Computed values

compound & symmetry & case & method & remark & result \\
\hline
amorphous SiOCN with 11 at.% H (Si$_{40}$O$_{40}$N$_{18}$C$_{10}$H$_{14}$ model) & - & one Xe atom, transition state for passage through the bottleneck of one cell (ring of 7 Si, 2 N and 5 O), centred 1.79 Å from the nearest atom of the undeformed glass, tightest contact Xe to O at 2.66 Å & r2SCAN+rVV10 & the glass is a bond-switching model & rigid-host harmonic ω$_{max}$ of the guest 190 cm^-1; 2nd highest harmonic vibrational wavenumber of the guest in the rigid glass 130 cm^-1 \\
the reaction N2* → 2 N* on Al-terminated RuAl(100) & - & - & rev-vdW-DF2 & this method missed its lab check & activation barrier relative to the adsorbed reactant 1.01 eV; transition-state level on the energy profile, with the gas-phase reactant as zero 0.29 eV \\
Al$_{0.75}$Sc$_{0.25}$N with 8.33% cation-site Y doping in the layered-hexagonal (h-BN-type) phase, layers held planar & - & in-plane lattice fixed to that of wurtzite (0001) at -1% biaxial strain, one Al$_{32}$Sc$_{12}$Y$_4$N$_{48}$ special quasirandom structure & PBEsol & not checked against measurements & ΔE vs. wurtzite film 296.4 meV per formula unit \\
an O dangling bond (backed by one Si) near the interface of SiO2 on Si(001) & - & 3.8 Å into the amorphous SiO2 from interface 1, total charge 0, reaction: O-H + H′2 → O-H′ + HH′ & r2SCAN + harmonic transition-state theory & one path at one site in one model; only H's modes are counted; no tunnelling; the same calculation in HSE06 missed its lab check & kinetic isotope effect on the reverse rate constant, k$_H$/k$_D$, at 125 °C 2.9; kinetic isotope effect on the reverse rate constant, k$_H$/k$_D$, at 400 °C 2.5 \\
GaAs(111)B-2×2 free of foreign adsorbates & - & neutral In atom on Ga's site, 1.66 nm² simulation cell & r2SCAN+rVV10 & this method missed its lab check & segregation energy, 6th atomic layer → 2nd atomic layer (negative = favourable) -0.19 eV; ΔE$_{seg}$ (L6 → L4), <0 favourable -0.07 eV \\
OH-terminated α-cristobalite SiO$_2$(101) bearing 4.9 single Si–OH groups per square nanometer & - & N atom (in C4H12N2Si; bonded to 2 C and Si; N-C 1.45 Å, N-Si 1.69 Å) of the adsorbed product of the step O-SiH(NMe2)2* + H → O-SiH(NMe2)(NMeCH2)* + H2 (earlier: SiH(NMe2)3 binds at O-H and loses NMe2 as HNMe2), adsorption density 0.61 nm⁻² & PBEsol ΔSCF on r2SCAN+rVV10 geometries & its lab check passed, but had no case like this; the product may have lower forms & nitrogen 1s ionisation energy referred to the adsorbate-free surface's vacuum level after calibration against a single measured line 404.28 eV \\
Si(001)-(2×1):H surface with SB steps of the rebonded type, bare only at the reaction site & - & reaction Si2H6(g) → Si2H5* + H* (dissociative adsorption; Si2H5 goes to the Ge atom and H to the Si atom) at two neighbouring rebonded atoms at a step's foot (bare Si and bare Ge), 4.73 nm² simulation cell & transition-state theory on r2SCAN+rVV10 & this method missed its lab check on barriers & log10 of the reaction rate per free site in s⁻¹ from the gas at 1 Torr and 400 °C 4.7; log10 of the reaction rate per free site in s⁻¹ from the gas at 1 Torr and 600 °C 4.1; log10 of the reaction rate per free site in s⁻¹ from the gas at 1 Torr and 800 °C 3.8; log10 of the reaction rate per free site in s⁻¹ from the gas at 1 Torr and 1000 °C 3.6; log10(k/s⁻¹) from the adsorbed state at 400 °C 11.8; log10(k/s⁻¹) from the adsorbed state at 600 °C 11.9 \\
Ge & Fd-3m & perfect screw dislocation, Burgers vector 1/2⟨110⟩, line along ⟨110⟩, core structure: shuffle set, in the middle of a six-membered ring, dipole array with cores 19 Å apart & r2SCAN & not checked against measurements; the cell has little or no gap, so it may not be converged & d$_{min}$(Ge-Ge) at the core 2.38 angstrom; maximum Ge–Ge bond length at the dislocation core 2.68 angstrom \\
a free-standing (001) film of 6 cation layers cut from polar orthorhombic (Pca21) ZrO2 & - & polar axis c, 1×2 cell, with 2 × (OH⁻ added on the positive face and H⁺ added on the negative face), doped with 1 Ti for Zr per 53 Å² cell, dopants in the outermost cation layer at the polarization's positive face & r2SCAN+rVV10 & not checked against measurements & dopant solution energy (rutile TiO$_2$ consumed, monoclinic ZrO$_2$ formed) -0.668 eV per Ti \\
one Au atom on free-standing monolayer 1H-MoSe2 with one Se vacancy in the upper face & - & - & r2SCAN+rVV10 & not checked against measurements & penetration barrier from above, relative to the landing site 5.24 eV; through-layer migration barrier for an atom landing on the lower face, relative to its landing site 2.83 eV \\
(01$\bar{1}$2) surface of α-AlF$_3$ at its pentacoordinate site & - & ligand transfer F* + AlCl3 → Cl* + AlFCl2, which hands Cl to a top Al atom (originally bonded to 5 F), in-plane supercell area: 1.92 nm2 & ωB97M-V//r2SCAN+rVV10 & r2SCAN+rVV10 missed its lab check on barriers; no saddle was found; the ligand ends on another atom & intrinsic activation energy (relative to the adsorbed reactant) 2.88 eV \\
Ta(NMe2)5 adsorbed on Si(111), with one H on each top Si atom & - & coverage 0.87 per nm², intact & r2SCAN+rVV10 & - & net Bader charge of the adsorbate -0.01 e; E$_{vac}$(after adsorption) − E$_{vac}$(before adsorption) -0.34 eV \\
gaseous InH3(NCMe) & - & name: (acetonitrile)trihydridoindium & binary-encounter-Bethe (BEB) theory on Hartree-Fock orbitals with an ωB97M-V threshold & not checked against measurements & Maxwellian-averaged ionization rate coefficient at an electron temperature of 2 eV 4.8e-16 m³/s; Maxwellian-averaged ionization rate coefficient at an electron temperature of 3 eV 3.3e-15 m³/s; Maxwellian-averaged ionization rate coefficient at an electron temperature of 5 eV 1.8e-14 m³/s; Maxwellian-averaged ionization rate coefficient at an electron temperature of 10 eV 8.5e-14 m³/s \\
the reaction Al(N(CH3)2)(CH3)2* → Al(N(CH3)2)(CH3)* + CH3* on Al-terminated Al3Ta(110) & - & - & harmonic transition-state theory on r2SCAN+rVV10//rev-vdW-DF2 & the same calculation in rev-vdW-DF2 missed its lab check on barriers; an earlier saddle may be higher; no saddle was found on the path & decadic logarithm of the forward rate coefficient in s⁻¹ at 200 °C 12.1; decadic logarithm of the forward rate coefficient in s⁻¹ at 300 °C 12.7; decadic logarithm of the forward rate coefficient in s⁻¹ at 400 °C 13.1; 300 °C reverse rate constant per site at unit coverages, log10(k/s⁻¹) 13.1; log10 of the probability of reaction per surface impingement from the gas at 300 °C 0.0 \\
amorphous Ta$_2$O$_5$ surface with an OH density of 4.7 nm⁻² & - & reaction O-H* + Hf(MeCp)2Me2 → O-Hf(MeCp)2Me* + CH4 (Hf(MeCp)2Me2 = dimethylbis(methylcyclopentadienyl)hafnium), 1.27 nm² slab cell, gas phase at 10 Pa & transition-state theory on r2SCAN+rVV10 & this method missed its lab check on sticking probabilities; one patch of a glass that a learned potential made; the saddle covers only part of the step; the slab has a lower form & log10 of net reaction events per site per second at 150 °C, disregarding competing reactions 4.1; log10 of net reaction events per site per second at 250 °C, disregarding competing reactions 4.1; log10 of net reaction events per site per second at 350 °C, disregarding competing reactions 4.0; log10 of net reaction events per site per second at 450 °C, disregarding competing reactions 4.0 \\
polar o-phase of HfO$_2$ (Pca2₁) & - & coherent (nucleation-free) switching via the tetragonal phase, (111) film, +1% biaxial strain & PBEsol & the same calculation in r2SCAN+rVV10 missed its lab check; real films switch at far lower fields & forward-switching intrinsic E$_c$, from the steepest gradient of the energy–polarization path 17.6 MV/cm; intrinsic coercive field from the maximum slope of the switching path, backward 17.7 MV/cm \\
supported Mo_6 cluster on bare RuO$_2$(110) & - & lowest-lying isomer found, unreacted with the support & PBEsol & the same calculation in r2SCAN+rVV10 missed its lab check; includes a change of the slab's own moment; a larger cell may hold a lower, longer shape; rests on an intact structure that is metastable against reacting with the surface; the slab's magnetism may be an artefact; the flat form may be barely stable, or a saddle; the flat form isn't level & E$_b$ = [n E$_{adatom}$/slab − E$_{cluster}$/slab − (n − 1) E$_{slab}$]/n 0.79 eV; reaction energy for cluster(N) → cluster(N−1) + isolated adatom, all adsorbed 0.04 eV \\
appearance of Cl⁺ from gaseous GaCl$_2$(NH$_3$) under electron impact (co-products: GaCl(NH$_3$) + 2 e⁻) & - & - & r2SCAN-D4//ωB97X-D3(BJ) & not checked against measurements & 0 K thermochemical threshold energy 15.81 eV \\
Ge-Si bond breaking by OH⁻(aq) in SiGe modeled as a GeH(OH)$_2$-SiH$_3$ cluster & - & associative pathway, 3 additional explicit waters, etchant concentration 1 mol/L & PBE0-D3(BJ)/SMD//B3LYP-D4 & this method missed its lab check; ωB97M-V's barriers for Ge and SiGe are far above those from measured etch rates & effective activation Gibbs energy at 25 °C (maximum rise above the lowest preceding minimum, reactants included) 80.2 kJ/mol; per-bond log10 TST rate (rate in s⁻¹) for 1 M etchant at T = 25 °C -1.3 \\
wet-etch step in which H$_3$PO$_4$ and H$_3$O⁺ in water jointly break the Si-O bond of the SiO$_2$ cluster model Si(OH)$_3$-OSiH$_3$ & - & extra explicit H2O: 3, etchant: 1 mol/L, preassociated, mechanism: associative & r2SCAN-D4/SMD//B3LYP-D4 & this method missed its lab check; the change with temperature is unreliable; a lower path may exist & log10(k$_{Eyring}$/s⁻¹) per bond at 80 °C with 1 mol/L pre-associated etchant 1.8; log10(k$_{Eyring}$/s⁻¹) per bond at 160 °C with 1 mol/L pre-associated etchant 1.9 \\
orthorhombic hafnium rhodium silicide HfRhSi & Pnma, #62 & r²SCAN meta-GGA geometry, axes labelled c, a, b from longest to shortest & HSE06 & - & resistivity–mean free path product for transport along a, constant-λ approximation 21.6 ×10⁻¹⁶ Ω m²; resistivity–mean free path product for transport along b, constant-λ approximation 15.9 ×10⁻¹⁶ Ω m²; c-axis ρ₀λ figure of merit in the constant-mean-free-path approximation 14.6 ×10⁻¹⁶ Ω m²; ρ·λ (constant-MFP model, with ρ taken as 3/Tr σ) 16.9 ×10⁻¹⁶ Ω m² \\
V_O in amorphous In-Ga-Zn-O (In:Ga:Zn = 3:2:1 at. ratio) & - & mean value over samples & r2SCAN & a learned potential made the glass; not checked against measurements & percolation barrier for migration, referenced to the deepest site, charge +2 1.25 eV \\
gaseous SeF & - & name: selenium monofluoride & ωB97M-V//ωB97X-D3(BJ) & - & electron affinity (adiabatic) 2.20 eV \\
O2 adsorbed on bare Ru(0001) & - & coverage 0.99 per nm², intact & r2SCAN+rVV10 & this method missed its lab check; a lower site may have been missed; at best metastable, as a reacted form is lower in r2SCAN+rVV10 & adsorption energy (negative if bound) -2.27 eV \\